DFT results

Ni(111) with adsorbed MoO2Cl2 and no other surface species or termination layer, molecular adsorbate, areal density 1.20 nm⁻² | vdW-DF2 (remark: at best metastable, as a reacted form is lower in r2SCAN+rVV10) | shortest adsorbate–surface Mo–Ni distance 2.48 angstrom